{"compound": "YSc7", "space_group": "Fm-3m", "system": "Zr substituting for Y, 1 in 4", "method": "MACE-MPA-0 (machine-learned potential)", "substitution energy E_sub [eV]": -0.27}